[r²SCAN] CuIn3Sn (C2/m, #12): spectral extent of optical hyperbolicity = 0.00 eV, average imaginary part of the interband relative permittivity (800–2500 nm) = 79
[r²SCAN] TaRu5 (P-62m): spectral extent of optical hyperbolicity = 0.00 eV, average imaginary part of the interband relative permittivity (800–2500 nm) = 92
[r²SCAN] LaMg11 (I41/amd, #141): spectral extent of optical hyperbolicity = 0.00 eV, average imaginary part of the interband relative permittivity (800–2500 nm) = 72
[r²SCAN] Mg4Zr (I4/mmm, #139): spectral extent of optical hyperbolicity = 0.00 eV, average imaginary part of the interband relative permittivity (800–2500 nm) = 45
[r²SCAN] Ca3YAl8 (R3m, #160): spectral extent of optical hyperbolicity = 0.00 eV, average imaginary part of the interband relative permittivity (800–2500 nm) = 36
[r²SCAN] La2Ir3PtGe4 (P-4m2, #115): spectral extent of optical hyperbolicity = 0.00 eV, average imaginary part of the interband relative permittivity (800–2500 nm) = 37
[r²SCAN] Pd2ZnAl6 (C2/m): spectral extent of optical hyperbolicity = 0.00 eV, average imaginary part of the interband relative permittivity (800–2500 nm) = 82
[r²SCAN] SrAu3In3 (Pmmn): spectral extent of optical hyperbolicity = 0.00 eV, average imaginary part of the interband relative permittivity (800–2500 nm) = 48
[r²SCAN] La2Rh5Cu5 (Pmmm): spectral extent of optical hyperbolicity = 0.00 eV, average imaginary part of the interband relative permittivity (800–2500 nm) = 48
[r²SCAN] Cu4Sb (I4/m, #87): spectral extent of optical hyperbolicity = 0.00 eV, average imaginary part of the interband relative permittivity (800–2500 nm) = 31
[r²SCAN] Pt3In2Ge (Cmcm, #63): spectral extent of optical hyperbolicity = 0.21 eV, average imaginary part of the interband relative permittivity (800–2500 nm) = 31
[r²SCAN] Ni2PtSe4 (P-1, #2): spectral extent of optical hyperbolicity = 0.00 eV, average imaginary part of the interband relative permittivity (800–2500 nm) = 31
[r²SCAN] SrPd4SbAs2 (P4/mmm): spectral extent of optical hyperbolicity = 0.00 eV, average imaginary part of the interband relative permittivity (800–2500 nm) = 24
[r²SCAN] MoNi6Zn (Pmm2, #25): spectral extent of optical hyperbolicity = 0.00 eV, average imaginary part of the interband relative permittivity (800–2500 nm) = 68
[r²SCAN] PdAuAl (Cmcm, #63): spectral extent of optical hyperbolicity = 0.00 eV, average imaginary part of the interband relative permittivity (800–2500 nm) = 22
[r²SCAN] YRhCuSi2 (I-4m2, #119): spectral extent of optical hyperbolicity = 0.00 eV, average imaginary part of the interband relative permittivity (800–2500 nm) = 33
[r²SCAN] Sr3Ag2In7 (R-3m, #166): spectral extent of optical hyperbolicity = 0.00 eV, average imaginary part of the interband relative permittivity (800–2500 nm) = 42
[r²SCAN] VNi2Cu (P4/mmm, #123): spectral extent of optical hyperbolicity = 0.00 eV, average imaginary part of the interband relative permittivity (800–2500 nm) = 50
[r²SCAN] Tm2NiAs2 (P63/mmc, #194): spectral extent of optical hyperbolicity = 0.14 eV, average imaginary part of the interband relative permittivity (800–2500 nm) = 14
[r²SCAN] IrCu6Zn10 (P-31m): spectral extent of optical hyperbolicity = 0.00 eV, average imaginary part of the interband relative permittivity (800–2500 nm) = 57
[r²SCAN] HfPd (Cmcm, #63): spectral extent of optical hyperbolicity = 0.00 eV, average imaginary part of the interband relative permittivity (800–2500 nm) = 43
[r²SCAN] IrPd2Bi4 (C2/m, #12): spectral extent of optical hyperbolicity = 0.00 eV, average imaginary part of the interband relative permittivity (800–2500 nm) = 52
[r²SCAN] CaPdCuSi2 (I-4m2, #119): spectral extent of optical hyperbolicity = 0.00 eV, average imaginary part of the interband relative permittivity (800–2500 nm) = 23
[r²SCAN] ordered Pt2Sn0.5Si0.5 (R-3m, #166): spectral extent of optical hyperbolicity = 0.00 eV, average imaginary part of the interband relative permittivity (800–2500 nm) = 30
[r²SCAN] Y2Ir4Ga3Ge (P-4m2, #115): spectral extent of optical hyperbolicity = 0.00 eV, average imaginary part of the interband relative permittivity (800–2500 nm) = 30
[r²SCAN] Y5Cu4Zn (P4/mmm, #123): spectral extent of optical hyperbolicity = 0.00 eV, average imaginary part of the interband relative permittivity (800–2500 nm) = 32
[r²SCAN] Y2RhPt3Si4 (P-4m2): spectral extent of optical hyperbolicity = 0.00 eV, average imaginary part of the interband relative permittivity (800–2500 nm) = 21
[r²SCAN] Ni4AlAs3 (P-6m2, #187): spectral extent of optical hyperbolicity = 0.00 eV, average imaginary part of the interband relative permittivity (800–2500 nm) = 35
[r²SCAN] ordered Ta2.5Nb0.5Mo2 (P4/mmm, #123): spectral extent of optical hyperbolicity = 0.00 eV, average imaginary part of the interband relative permittivity (800–2500 nm) = 34
[r²SCAN] Ba2Sr3In4 (P-3m1): spectral extent of optical hyperbolicity = 0.00 eV, average imaginary part of the interband relative permittivity (800–2500 nm) = 34
[r²SCAN] ScZnGa4 (Immm, #71): spectral extent of optical hyperbolicity = 0.00 eV, average imaginary part of the interband relative permittivity (800–2500 nm) = 62
[r²SCAN] ScMg3Cu8 (R3m, #160): spectral extent of optical hyperbolicity = 0.00 eV, average imaginary part of the interband relative permittivity (800–2500 nm) = 42